When an O atom (bonded to 1 In, 1 Ga and 1 Zn; 3.09 Å from the defect) at an O vacancy holding two H (charge +2; as one H on metal and a hydroxyl; the missing O was bonded to 2 In and 1 Zn; nearest metals In at 2.0 Å, In at 2.3 Å, Zn at 2.7 Å, Ga at 3.4 Å and Ga at 3.6 Å) in InGaZnO4 (amorphous) is calculated with r2SCAN (remark: such values missed their lab check; a learned potential made the glass; the structure isn't a minimum in HSE06), the C_Q (e²qQ/h) of ¹⁷O is 5.10 MHz and the quadrupole asymmetry parameter η is 0.52.